| crystal | system | theory | remark | result |
|---|---|---|---|---|
| thermal ALD of NiSi on Ni/Si-terminated NiSi(010) (axes b < a < c) from NiCl2, then SiH2I2 | doses: 10 Pa for 2 s then 100 Pa for 10 s, with 5 s purges | a mean-field microkinetic model on optB88-vdW//rev-vdW-DF2 (worse than guessing on published processes) | this model missed its lab check; growth may be false or begin too cold, as the functionals may put it too far downhill; growth from the precursor alone may be false; some by-products' volatility is assumed; saturation is unsure, as dense layers rebuild the surface; self-limited growth; the amount may depend on the film's assumed reach; growth that counts as self-limited may still rise with the dose | net Ni atom uptake per ALD cycle at 300 °C 16 atoms/nm²; net Si atom uptake per ALD cycle at 300 °C 14 atoms/nm² |
| thermal ALD of Ni on Ni(111) from Ni(dmap)2, then AlH3(N(CH3)3) | doses: 10 Pa for 2 s then 100 Pa for 10 s, with 5 s purges, dmap: 1-dimethylamino-2-propoxide | a mean-field microkinetic model on optB88-vdW//rev-vdW-DF2 (worse than guessing on published processes) | this model missed its lab check; the model has no sink for the precursor's carbon, so any that stays limits growth; unlimited, CVD-like growth from an endless supply of gas, off the film's composition, with solid Al2O3 favoured; the co-reactant alone keeps depositing its own metal | net Ni atom uptake per ALD cycle at 400 °C 36 atoms/nm² |
| Ni(EtCp)2/SiH2Cl2 thermal ALD of NiSi2 on Si-terminated NiSi2(111) | doses: 10 Pa for 2 s then 100 Pa for 10 s, with 5 s purges | a mean-field microkinetic model on rev-vdW-DF2 (worse than guessing on published processes) | this model missed its lab check; growth from the precursor alone may be false; the model has no sink for the precursor's carbon, so any that stays limits growth; saturation is unsure, as dense layers rebuild the surface; no growth of NiSi2; that may be false, as this functional puts deposition too far uphill | net Ni atom uptake per ALD cycle at 100 °C 0.067 atoms/nm²; net Si atom uptake per ALD cycle at 100 °C 0.012 atoms/nm² |